compound; symmetry; functional; remark; result
AgCuO2(111); P2_1/c; r2SCAN; -; work function 5.37 eV
LiSiC; P-3m1; HSE06; -; "density 2.11 g/cm³; energy above competing phases 138 meV/atom"
PtSnO4(110); I4_1md; r2SCAN; -; surface energy 1.76 J/m2
AgRuO4; I4_1/a; r2SCAN; -; formation energy -0.66 eV/atom
Mg2CuAgSb2(114); I-4c2; r²SCAN+rVV10; perhaps lowered by a distortion; surface energy 0.81 J/m2
Ta3SeS8; P2_1/m; vdW-DF-cx; -; volume 18.1 Å³/atom
KYF4; P4/mmm; r2SCAN; -; "shear modulus 38 GPa; Young's modulus 96 GPa"
Ca2RuPdH6; Fm-3m; r2SCAN; -; "density 4.92 g/cm³; energy above competing phases 46 meV/atom; cohesive energy 3.45 eV/atom"
La2Ni2Te; R-3m; r2SCAN; -; bulk modulus 71 GPa
GeSi2O6; P2_12_12_1; r2SCAN; -; magnetic moment 0.00 μB/atom
Nb2Co2InBi; I-42d; r²SCAN+rVV10; -; magnetic moment 0.00 μB/atom
KFe3Ti3NbO12; R3; r²SCAN+U; -; lowest optical vibration at Γ 64 cm⁻¹